Simulation summary

Within HSE06, an O vacancy with added 2 H near the interface of SiO2 on the polar faces of 4H-SiC (3.1 Å deep in amorphous SiO₂ measured from interface 1, SiO₂ on the (0001) Si face of 4H-SiC) (remark: one site in one model; not checked against measurements) is found to have a binding energy (positive if bound) relative to 2 free H atoms (charge +2 before and after) of 6.16 eV and a binding energy (positive if bound) relative to 2 free H atoms (Fermi level at the VBM of 4H-SiC) of 6.16 eV.
an O vacancy with added 2 H near the interface of amorphous SiO₂ on amorphous InGaZnO₄ (model 2) (1.2 Å into the a-InGaZnO₄ from interface 1) was studied in HISS (remark: one site in one model; the defect moves or rebonds away from this site; an unsure charge correction; a lower structure may be missing; the passivant doesn't stay bonded at the defect; not checked against measurements), where its binding energy (positive if bound) relative to 2 free H atoms (Fermi level at mid-gap of amorphous InGaZnO4) equals 7.52 eV and its binding energy (positive if bound) relative to 2 free H atoms (Fermi level at the CBM of amorphous InGaZnO4) equals 3.97 eV.
Within HSE06, a V_O–2H complex near the o-HfO₂(100)/a-SiO₂ interface (depth into orthorhombic HfO₂ from interface 1: 0.3 Å) (remark: one site in one model; includes a wider rearrangement of the stack; not checked against measurements) is found to have a binding energy (positive if bound) relative to 2 free H atoms (charge +2 before and after) of 4.93 eV, a binding energy (positive if bound) relative to 2 free H atoms (charge +1 before and after) of 4.84 eV and a binding energy (positive if bound) relative to 2 free H atoms (Fermi level at mid-gap of orthorhombic HfO2) of 4.93 eV.